When the gas-phase dissociative electron attachment e⁻ + LaCl2(NHMe) → LaCl2⁻ + NHMe is calculated with B2GP-PLYP-D3(BJ)//ωB97X-D3(BJ) (remark: not checked against measurements), the 0 K thermochemical limit for the reaction is 2.62 eV.
When the reaction Si-CH3 + H2 → Si-H + CH4 of one molecule with one Si-CH3 bond in carbon-doped oxide (SiCOH) with one CH3 for every three Si (amorphous Si30C10O55H30 model) (mean of representative bonds, n = 3) is calculated with r2SCAN+rVV10 (remark: this method missed its lab check on reaction energies; the glass is a bond-switching model), the ΔE_rxn (vs. free molecule + empty glass, by-product removed to the gas phase, negative = favourable) is 0.01 eV.
We ran DFT-r2SCAN on interstitial Ga (Ga_{i}) diffusion in c-In2O3 (path: the lowest for long-range travel, charge +3) (remark: a rival form or path lies close; not checked against measurements) and found that its lowest principal component of the activation elastic dipole tensor, transition state minus the orientation average of the ground state (positive if the crystal expands) is -13.0 eV, its ΔP2 (ΔP1 ≤ ΔP2 ≤ ΔP3), principal values of the saddle-point elastic dipole minus the orientation-averaged ground-state dipole, positive = expansive is -0.2 eV and its largest eigenvalue of ΔPij = Pij(saddle) − ⟨Pij(ground state)⟩ averaged over orientations (positive for lattice expansion) is 1.8 eV.
We ran LC-ωPBE-D3(BJ)/SMD//B3LYP-D4 on the aqueous-phase reaction of HF2⁻ and NH4⁺ with the silicon cluster model SiH(SiH3)2-SiH3 that breaks the Si–Si bond (3 additional explicit water molecules, 1 M preassociated etchant, associative pathway) (remark: this method missed its lab check; the change with temperature is unreliable) and found that its log10(k_Eyring/s⁻¹) per bond at 80 °C with 1 mol/L pre-associated etchant is -8.5.
When P21/c HfO2 with 12.5% of the cations replaced by Lu and 12.5% by Nb (fully relaxed Hf24Lu4Nb4O64 supercell, one special quasi-random structure) is calculated with r2SCAN+rVV10, the average clamped static dielectric constant is 18.9, the smallest principal component of the clamped static dielectric tensor is 15.2, the middle eigenvalue of the static dielectric tensor at fixed strain is 19.8 and the largest principal low-frequency dielectric constant, clamped (fixed strain) is 21.7.
We ran r2SCAN+rVV10 with HSE06 band edges on a F_{O} center in α-OSn in P4/nmm (using elemental reference phases for the atomic chemical potentials) (remark: an unsure finite-size correction; not checked against measurements) and found that its E_form (EF at midgap) is -0.32 eV and its most stable charge state with the Fermi level at midgap is 1 e.
We ran r2SCAN on rescaled PBEsol geometries on a substrate-free layer, 0.8 nm thick, parallel to the (110) plane of AlCo in Pm-3m (thickness 4 ML, temperature 300 K, current direction [1-10]) (remark: not checked against measurements) and found that its ballistic conductance per unit width for a Fermi level shift of -0.2 eV is 7.52 G₀/nm, its ballistic conductance per unit width for a Fermi level shift of -0.1 eV is 7.42 G₀/nm, its ballistic conductance per unit width for a Fermi level shift of +0.1 eV is 4.68 G₀/nm and its ballistic conductance per unit width for a Fermi level shift of +0.2 eV is 4.97 G₀/nm.
When the gas-phase dissociation Al(vinyl)Cl2 → AlCl2 + C2H3 is calculated with ωB97M-V//ωB97X-D3(BJ) (remark: not checked against measurements), the bond dissociation energy (BDE) at 0 K is 4.00 eV.